Computed values

* Rb7BaHfNb7O24 in R3m: DFT (r2SCAN) low-frequency dielectric constant 31.4
* Ge3SiS8 in C2: optB86b-vdW density 2.87 g cm⁻³, energy above the convex hull of competing phases 21 meV per atom
* Li2CuO3 in C2/m: DFT (r2SCAN) net magnetization 0.00 μB per atom
* RbBiSb in C2/m: DFT (r2SCAN) bulk modulus B 15 GPa
* ScOI in Pmmn: r2SCAN+rVV10 net magnetization 0.00 μB per atom
* Mg2Zr3N5 in I4/mmm: r2SCAN+rVV10, for the best-conducting or the mean polarisation energy of the first plasmon for the polarisation of highest conductivity or averaged over polarisations 1.82 eV
* Li2Ba3Fe4As6 in C2/m: DFT (r2SCAN) density 5.12 g cm⁻³, energy above the convex hull of competing phases 116 meV per atom, atomisation energy per atom 3.73 eV/atom
* BaAl2O4 in P-31m, (0001)-oriented surface: DFT (r2SCAN) IP 3.76 eV
* Ge2Se in Cmmm, temperature: 300: Boltzmann equation in r2SCAN r2SCAN average phonon linewidth-to-frequency ratio at room temperature 0.8 %, off-diagonal share of the lattice thermal conductivity at room temperature from r2SCAN Boltzmann transport 1.32 %
* ZnBeTe2 in I-42d: HSEsol computed smallest valence-to-conduction band separation at the same k-point 2.69 eV, computed band-gap energy (incl. SOC) 2.36 eV, density 5.54 g cm⁻³, energy above the convex hull of competing phases 8 meV per atom
* Zr8Tc in C2/m, (20-1) surface: DFT (r2SCAN) surface energy 1.70 J m⁻²
* KWN2 in P4/nmm: r2SCAN, from the optical spectrum ħω_p (Drude) 2.64 eV
* Ni2Ir3TaO12 in Cmmm: DFT (r2SCAN) atomic volume 10.7 Å^3/atom
* Na2VO2F in C2/m: r2SCAN+U density 3.78 g cm⁻³, energy above the convex hull of competing phases 14 meV per atom
* PtSe2 in R-3m: HSE06, on the structure from r2SCAN+D4 high-frequency dielectric constant (HSE06) 11.02
* Zn2BeO3 in Imm2: DFT (r2SCAN) density 5.25 g cm⁻³, energy above the convex hull of competing phases 64 meV per atom, atomisation energy per atom 4.56 eV/atom
* Sc3Al8Ge in Pmmm: phonons alone in r2SCAN, at 300 K r2SCAN electron mean free path at room temperature 13.5 nm
* CdP in Pbca, temperature: 300: r2SCAN+rVV10 κL along c at room temperature (r2SCAN-BTE) 2.55 W m⁻¹ K⁻¹
* Y2ZrBeB5 in P-6m2, (10-13)-oriented surface: DFT (r2SCAN) surface energy 1.87 J m⁻²
* KPrSnTeSe2 in P3m1: r2SCAN+rVV10 atomic volume 32.1 Å^3/atom
* BaO3 in Aea2: DFT (r2SCAN) net magnetization 0.00 μB per atom
* Ca2AgO3 in C2/c: hybrid DFT (HSE06) computed smallest valence-to-conduction band separation at the same k-point 1.44 eV, computed band-gap energy (incl. SOC) 1.42 eV
* LiSe in C2/m: r2SCAN+D4 density 3.27 g cm⁻³
* RbTlAl2O4 in Pbca: hybrid DFT (HSE06) computed smallest valence-to-conduction band separation at the same k-point 4.15 eV
* Gd2SbO2 in Cmce: DFT (r2SCAN) ΔHf -2.90 eV/atom
* CdPtO3 in Cmcm: hybrid DFT (HSE06) ΔHf -0.72 eV/atom
* ErGa3 in Pm-3m: isotropic Eliashberg theory in r2SCAN Tc (isotropic Migdal–Eliashberg) 3.2 K
* K4Sr28Pb11Bi28 in P23: r2SCAN+rVV10 net magnetization 0.00 μB per atom
* Zr3TiN4 in I4/mmm: DFT-PBEsol logarithmically averaged phonon energy ħω_log 26.1 meV, London magnetic penetration depth of the defect-free crystal 34 nm, superconducting coherence length in the clean limit 50 nm, superconducting gap anisotropy on the Fermi surface 34 %, λ × mean-squared phonon energy 1095 meV²
* CdNiO3 in R-3: r2SCAN+U ΔHf -0.95 eV/atom
* Zn2Sb3As in P41, temperature: 900, bands: hse06, carriers: electrons, doping: 19: r2SCAN's bands fitted to HSE06's (with spin-orbit coupling) SOC-included HSE06 gap of the input bands 0.73 eV
* Zr2TiS3Cl3 in Pmmn: r2SCAN+rVV10 maximum local magnetic moment 0.64 μ_B, saturation magnetic polarisation Js 0.00 T, Fermi-level spin polarization magnitude 0.00 %, energy change from FM to the most stable non-FM ordering -11 meV per magnetic atom